Ag2CdGeTe3Se (space group Cm) was studied in r2SCAN+rVV10, harmonic, where its minimum optical phonon frequency at q = 0 (r2SCAN, imaginary given as negative) equals 23 cm-1, its highest optical phonon frequency at the Gamma point calculated with r2SCAN without LO/TO splitting equals 245 cm-1, its r2SCAN minimum phonon frequency ω_min over cell-doubling modes (< 0 if imaginary) equals 13 cm-1, its r²SCAN minimum phonon frequency (negative if imaginary, otherwise set to 0) equals 0 cm-1, its max. phonon freq. (r2SCAN) equals 252 cm-1 and its mean phonon wavenumber at the r²SCAN level equals 112 cm-1.

Hg2CuBSe4 (space group I-4, #82) was studied in r2SCAN, harmonic, where its minimum optical phonon frequency at q = 0 (r2SCAN, imaginary given as negative) equals 27 cm-1, its highest optical phonon frequency at the Gamma point calculated with r2SCAN without LO/TO splitting equals 537 cm-1, its r2SCAN minimum phonon frequency ω_min over cell-doubling modes (< 0 if imaginary) equals 23 cm-1, its r²SCAN minimum phonon frequency (negative if imaginary, otherwise set to 0) equals 0 cm-1, its max. phonon freq. (r2SCAN) equals 556 cm-1 and its mean phonon wavenumber at the r²SCAN level equals 173 cm-1.

Within r2SCAN, harmonic, intermetallic DyCu4Al (space group P-6m2, #187) is found to have a minimum optical phonon frequency at q = 0 (r2SCAN, imaginary given as negative) of -27 cm-1, a highest optical phonon frequency at the Gamma point calculated with r2SCAN without LO/TO splitting of 344 cm-1, a r2SCAN minimum phonon frequency ω_min over cell-doubling modes (< 0 if imaginary) of 32 cm-1, a r²SCAN minimum phonon frequency (negative if imaginary, otherwise set to 0) of -27 cm-1 and a max. phonon freq. (r2SCAN) of 344 cm-1.

magnesium sesquicarbide (space group C2/m, #12) was studied in r2SCAN, harmonic, where its minimum optical phonon frequency at q = 0 (r2SCAN, imaginary given as negative) equals 232 cm-1, its highest optical phonon frequency at the Gamma point calculated with r2SCAN without LO/TO splitting equals 1731 cm-1, its r2SCAN minimum phonon frequency ω_min over cell-doubling modes (< 0 if imaginary) equals 128 cm-1, its r²SCAN minimum phonon frequency (negative if imaginary, otherwise set to 0) equals 0 cm-1, its max. phonon freq. (r2SCAN) equals 1879 cm-1 and its mean phonon wavenumber at the r²SCAN level equals 502 cm-1.

Within r2SCAN, harmonic, PbBaSi2O6 (space group Cmcm, #63) is found to have a minimum optical phonon frequency at q = 0 (r2SCAN, imaginary given as negative) of 51 cm-1, a highest optical phonon frequency at the Gamma point calculated with r2SCAN without LO/TO splitting of 1116 cm-1, a r2SCAN minimum phonon frequency ω_min over cell-doubling modes (< 0 if imaginary) of 17 cm-1, a r²SCAN minimum phonon frequency (negative if imaginary, otherwise set to 0) of 0 cm-1, a max. phonon freq. (r2SCAN) of 1160 cm-1 and a mean phonon wavenumber at the r²SCAN level of 418 cm-1.

Within r2SCAN, harmonic, Sr3Ta4O12F2 (space group R-3m) is found to have a minimum optical phonon frequency at q = 0 (r2SCAN, imaginary given as negative) of -19 cm-1, a highest optical phonon frequency at the Gamma point calculated with r2SCAN without LO/TO splitting of 888 cm-1, a r2SCAN minimum phonon frequency ω_min over cell-doubling modes (< 0 if imaginary) of -7 cm-1, a r²SCAN minimum phonon frequency (negative if imaginary, otherwise set to 0) of -19 cm-1 and a max. phonon freq. (r2SCAN) of 891 cm-1.

Within r2SCAN, harmonic, hafnium copper silicide (HfCu6Si2) (space group P4/mmm, #123) is found to have a minimum optical phonon frequency at q = 0 (r2SCAN, imaginary given as negative) of 98 cm-1, a highest optical phonon frequency at the Gamma point calculated with r2SCAN without LO/TO splitting of 510 cm-1, a r2SCAN minimum phonon frequency ω_min over cell-doubling modes (< 0 if imaginary) of 58 cm-1, a r²SCAN minimum phonon frequency (negative if imaginary, otherwise set to 0) of 0 cm-1, a max. phonon freq. (r2SCAN) of 515 cm-1 and a mean phonon wavenumber at the r²SCAN level of 198 cm-1.

Mo2O3 (space group R-3c) was studied in r2SCAN, harmonic, where its minimum optical phonon frequency at q = 0 (r2SCAN, imaginary given as negative) equals 237 cm-1, its highest optical phonon frequency at the Gamma point calculated with r2SCAN without LO/TO splitting equals 721 cm-1, its r2SCAN minimum phonon frequency ω_min over cell-doubling modes (< 0 if imaginary) equals 158 cm-1, its r²SCAN minimum phonon frequency (negative if imaginary, otherwise set to 0) equals 0 cm-1, its max. phonon freq. (r2SCAN) equals 721 cm-1 and its mean phonon wavenumber at the r²SCAN level equals 406 cm-1.